Computed values

According to r²SCAN, magnesium-site zinc in Mg2HfPd9 (No. 123) (1 out of 4) has an energy of substitution of 0.6 eV.
At the HSE level, indium-site zinc in HgInCl (No. 139) (1 out of 10) (remark: doubtful: it includes the strain energy of another functional's geometry) shows an energy of substitution of 0.9 eV.
According to DFT-LDA, tellurium-site antimony (site 2 of 5) in MgHg5SeTe5 (No. 1) (1 out of 15) (remark: doubtful: it includes the strain energy of another functional's geometry) has an energy of substitution of 0.8 eV.
According to r2SCAN-L, lead-site sodium (next to 6 Te) in ordered PbS0.2Te0.8 (No. 12) (1 out of 15) (remark: doubtful: it includes the strain energy of another functional's geometry) has an energy of substitution of -0.3 eV.
According to GGA-PBEsol, In substituting for Pd in PdAu2Zn5 (C2/m) (1 in 4) has an energy of substitution of 1.9 eV.
At the r²SCAN level, palladium-site platinum (next to 4 Ag and 8 Pd) in Pd6AuAg (No. 123) (1 out of 24) shows an energy of substitution of 0.0 eV.
According to r2SCAN+rVV10, cobalt-site manganese in double perovskite Sr2CoTeO6 (1 out of 4) has an energy of substitution of -1.9 eV.
At the GGA-PBEsol level, In substituting for Al (next to 8 Al and 4 Nb) in Ti2NbAl5 (I4/mmm) (1 in 25) shows an energy of substitution of 0.8 eV.